r2SCAN run on F-43m InSb containing 4.5×10²⁰ cm⁻³ of Sn_In defects (3.12% of In sites), ordered array of charge-neutral dopants, undoped lattice constants from r2SCAN+rVV10 (remark: not checked against measurements; rough, as the carriers share unlike valleys) finished: mean linear lattice strain if the cell were freed = 0.167 %, linear lattice strain per dopant density = 3.70 Å³, computed change in the band gap from the dopants' lattice strain alone = -0.030 eV
r2SCAN run on indium-doped α-Ga2O3, R-3c, with In substituting for 1.56% of the Ga atoms (6.5×10²⁰ /cm³), host at its undoped r2SCAN lattice constants, with an ordered array of neutral impurities (remark: not checked against measurements) finished: mean linear lattice strain if the cell were freed = 0.155 %, lattice strain along c if the cell were freed = 0.129 %, lattice strain perpendicular to c if the cell were freed = 0.169 %, linear lattice strain per dopant density = 2.40 Å³, computed change in the band gap from the dopants' lattice strain alone = -0.053 eV